We ran SevenNet-0 (machine-learned potential) on InAlS3 (R3c) and found that its atomic volume is 19.8 Å³ per atom.
When ordered PdTe0.5Se0.5S (P21) is calculated with LDA (remark: doubtful: it includes the strain energy of another functional's geometry), the E_f is -0.31 eV atom⁻¹.
We ran WC on a body-centered cubic K(001) slab (15.6 Å thick) (remark: doubtful: the k-mesh, or the interpolation on it, may be too coarse) and found that its near-Fermi-level density of states (DOS, window half-width ≈ 0.2 eV) is 0.955 states/eV per atom.
When B6N3AsP2 (P31m) is calculated with PET-OMat-S (machine-learned potential), the atomic volume is 9.1 Å³ per atom.
We ran SevenNet-0 (machine-learned potential) on ScTiN2 (P4/mmm) and found that its atomic volume is 10.5 Å³ per atom.
When a (001) film of HfZrO4 (about 7 Å thick ({100} on the underlying tetragonal axes)) is calculated with HSE06, the conduction band minimum below the vacuum level is 1.67 eV.
We ran PBE on S_N in rocksalt TiN (1-in-16 replacement) and found that its a-axis lattice constant is 4.303 angstrom, its mean dopant–neighbour distance over the 6 closest atoms is 2.340 angstrom and its atomic volume change ΔΩ/Ω_0 is 3.833 %.
We ran r2SCAN on Ti_Zr^0 in ordered Zr0.75Ti0.25C (Pm-3m) (calculated in a cell of 32 atoms) and found that its near-Fermi-level density of states (DOS, window half-width ≈ 0.4 eV) is 0.141 states/eV per atom.
When ordered MgTe0.75S0.25 (Pm-3m) is calculated with PET-OMAD-S (machine-learned potential), the θ_D^el is 319.6 K.
When SnSi7Ge3C5 (Cm) is calculated with r2SCAN, the transverse acoustic velocity v_T in polycrystalline form is 4.314 km/s and the θ_D^el is 583.9 K.
We ran PBEsol on Hf2Zr3VN6 (C2) and found that its a-axis lattice constant is 5.481 angstrom, its unit-cell edge length b is 9.512 angstrom and its lattice parameter c is 5.457 angstrom.
We ran PBE+D3(BJ) on Sn_Bi (site 3 of 5) in Bi5SbSe6 (P3m1) (1-in-15 replacement) and found that its a-axis lattice constant is 4.155 angstrom, its lattice parameter c is 22.81 angstrom, its mean dopant–neighbour distance over the 6 closest atoms is 2.987 angstrom and its atomic volume change ΔΩ/Ω_0 is -0.726 %.